DFT results

At the r²SCAN level, an In atom (neighbours O at 2.05, 2.07, 2.13, 2.15 and 2.20 Å; nearest metal Zn at 3.03 Å; 4.75 Å from the defect) at an O vacancy (charge +1; the missing O was bonded to 2 In and 2 Zn; nearest metals In at 2.1 Å, Zn at 2.4 Å, In at 2.4 Å, Zn at 2.8 Å and Zn at 3.8 Å) in InGaZnO<sub>4</sub> (amorphous) (remark: a learned potential made the glass; it may ionize in a larger cell; this form is never the stable one in HSE06) shows a s-like net spin within the atom's PAW radius of 0.006 electrons, a p-orbital spin population in the atom's PAW sphere of 0.001 electrons and a d-orbital spin population in the atom's PAW sphere of 0.000 electrons.